Simulation summary

When aniline adsorbed on a-Ta2O5 slab with 4.7 surface OH per nm² (1.27 nm² cell) is calculated with r²SCAN+rVV10 (remark: one patch of a glass that a learned potential made; the slab has a lower form), the closest N···Ta contact, N of the molecule to Ta of the surface is 2.40 angstrom, the closest H···O contact, H of the molecule to O of the surface is 2.25 angstrom, the maximum relative elongation of the molecule's N–C bonds on adsorption is 3 % and the Bader net charge of the adsorbate is 0.12 e.
When vacancy-compensated Sc-doped ZrO2 (monoclinic, P21/c) with 6.25% Sc on cation sites and 1.56% vacancies on O sites (clamped to the polar phase's (001) plane at +3% biaxial strain, in its own lowest orientation, one quasi-random Zr30Sc2O63 cell) is calculated with r2SCAN meta-GGA (remark: not checked against measurements), the computed energy band gap (counting any defect levels) is 3.93 eV.
We ran scalar-relativistic r²SCAN on the Mn–Kr pair (neutral atoms, isolated) (lowest electronic state found) and found that its highest occupied orbital eigenvalue εH at 0.6 Å is -4.53 eV, its highest occupied orbital eigenvalue εH at 0.7 Å is -4.85 eV, its highest occupied orbital eigenvalue εH at 0.8 Å is -5.25 eV, its highest occupied orbital eigenvalue εH at 0.9 Å is -4.88 eV, its highest occupied orbital eigenvalue εH at 1 Å is -4.79 eV and its highest occupied orbital eigenvalue εH at 1.1 Å is -5.21 eV.
When the Ga(Al)–O(N) center in aluminum nitride (AlN) (charge +1, atom: O with 3 Al at 1.92 to 1.94 Å and 1 Ga at 2.09 Å, part of the defect) is calculated with r2SCAN meta-GGA, the ground-state q_Bader(O) is -1.65 e.